Calculated properties

[HSE06] (001) tetragonal Sb4 Ta5 surface [I4/m], 5.3 Å thick film (remark: doubtful: it includes the strain energy of another functional's geometry): surface energy = 1.65 J/m2
[r2SCAN] MgNiP [P4/nmm], (100) surface, 5.6 Å film: mean distance to the nearest neighbour = 2.381 Å, distance between the film's outermost nuclei = 4.009 Å, shortest distance between two atoms = 2.222 Å
[SCAN+rVV10] D022 NbAl3 [I4/mmm], Co substituting for Nb, 1 in 9 (remark: doubtful: it includes the strain energy of another functional's geometry): substitution energy = 1.85 eV
[PET-MAD-S 1.6 (machine-learned potential)] La10Sn4O3 [I4/mmm], Bi substituting for Sn (9-fold site), 1 in 8: substitution energy = -0.38 eV
[r2SCAN] (001) NaCl-type neodymium phosphide surface, 11.5 Å thick film (remark: doubtful: the cell isn't fully relaxed): surface energy = 0.74 J/m2
[r2SCAN] monoclinic Cr1 Rb1 Se4 Sn1 [Pm], neutral vacancy on the Se sublattice (site 1 of 4), 28 atoms per supercell: mean outward shift of the defect site's first shell of neighbours = 0.083 Å, largest shift of a host atom = 1.825 Å
[LDA] monoclinic strontium tellurate (SrTeO4) [P2/c], (010)-oriented surface, 12.1 Å thick film: electron affinity = 3.70 eV
[PBEsol] BaScAs [P4/nmm], Pb substituting for As, 1 in 8: substitution energy = 1.86 eV
[LDA] rhombohedral indium monoselenide, Ir-on-Se substitution (site 1 of 2), dopant: Ir, 12.5%: theoretical gap between filled and empty levels = 0.000 eV
[MACE-MPA-0 (machine-learned potential)] trigonal Al2 Cu2 Pt1 [P3m1]: shear modulus (Hill average) = 53.01 GPa, Young's modulus (Hill average) = 139.2 GPa, elastic constant C11 = 192.1 GPa, elastic constant C12 = 91.76 GPa, elastic constant C13 = 71.27 GPa, elastic constant C33 = 266.0 GPa
[HSE12s] (010) monoclinic Cd4 Mg1 Se5 surface [Cm], 4.3 Å thick film: electron affinity = 3.51 eV
[PET-OMAD-S+D3(BJ) (machine-learned potential)] trigonal Mo1 S1 Te1 [P3m1], Se-on-S substitution (site 1 of 3), 1 out of 12: substitution energy = 0.51 eV
[AM05] monoclinic Al3 N2 O6 Sc3 [C2/m], neutral vacancy on the Sc sublattice (6-fold site), 28-atom supercell, referenced to the pure elements (remark: doubtful: it includes the strain energy of another functional's geometry): defect formation energy = 10.06 eV
[EAM (force field)] cubic Al1 Mo2 Ti1 [F-43m]: volume = 17.0 Å³/atom
[MACE-MPA-0 (machine-learned potential)] monoclinic Cd1 In1 Ir1 Sr2 [Cm]: transverse speed of sound in a polycrystal = 1.538 km/s, elastic Debye temperature = 166.1 K
[r2SCAN] antiperovskite Sc3InN, Pd-on-In substitution, dopant: Pd, 25%: lattice constant a = 4.446 Å, mean distance from the doped site to its 12 nearest neighbours = 3.082 Å, change in volume per atom = -1.130 %
[DD-r2SCANH] palmierite-type strontium orthovanadate: theoretical band gap = 6.55 eV; vs lab value: optical gap 3.85 eV (rhombohedral, fundamental absorption boundary, optical absorption)
[mTASK] (010) orthorhombic Al4 As1 Ga1 P4 surface [Imm2], 9.7 Å thick film: theoretical smallest direct gap = 2.470 eV
[HSE06] rhombohedral Ga1 In3 P4 [R3m], neutral vacancy on the Ga sublattice (site 1 of 2), 48-atom supercell, referenced to the pure elements (remark: doubtful: it includes the strain energy of another functional's geometry): defect formation energy = 5.31 eV
[optB88-vdW] (100) tetragonal yttrium oxychloride surface, 9.7 Å thick film: ionization energy = 6.03 eV
[r2SCAN] monoclinic Ga5 Rh6 Sc1 [C2/m], neutral Sc-on-Rh antisite defect (next to 7 Ga, 6 Rh and 1 Sc), 36-atom supercell, referenced to the pure elements: defect formation energy = 1.10 eV
[HSE06] BiSeO3Cl [P212121], neutral O vacancy (site 3 of 3), 24-atom cell: theoretical widest gap near the Fermi level = 3.176 eV, theoretical gap between filled and empty levels = 3.176 eV
[PET-OMat-S (machine-learned potential)] Cr4GeSe8 [F-43m], neutral Ge-on-Se antisite (3-fold site), 26-atom cell, from the pure elements: defect formation energy = 2.46 eV
[HSE06] trigonal Ba3 Se1 Te2 [P-3m1]: theoretical band gap = 2.37 eV
[HSE06] In1 Si1 Te3, two-dimensional structure: ionization energy = 5.69 eV
[PBEsol] (11-20) trigonal Fe1 O6 Ru1 Sr1 surface [P312], 5.0 Å thick film: theoretical band gap = 0.22 eV
[r2SCAN] cubic Mg1 Pd1 Pt1 Ti1 [F-43m]: density of states within about 0.4 eV of the Fermi level = 0.721 states/eV per atom
[PBEsol] tetragonal Al1 N1 Ti1 [I-4m2], neutral Ti-on-Al antisite defect, 30 atoms per supercell (remark: doubtful: the average over energy may be far from the value at the Fermi level itself, and can even change the other way): density of states within about 0.4 eV of the Fermi level = 0.554 states/eV per atom
[HISS] HfSnS3Se [P3m1], P substituting for S (site 4 of 6), 1 in 18 (remark: doubtful): theoretical widest gap near the Fermi level = 1.060 eV
[HSE06] KTlO [C2/m]: shortest distance between two atoms = 2.329 Å
[r2SCAN] trigonal Ga5 In1 N5 Sb1 [P3m1], C-on-N substitution (site 3 of 5), 1 out of 15: density of states within about 0.4 eV of the Fermi level = 0.155 states/eV per atom
[SevenNet-0 (machine-learned potential)] CsAuZnTe2 [C2/m], Cu substituting for Zn, 1 in 6: substitution energy = 0.75 eV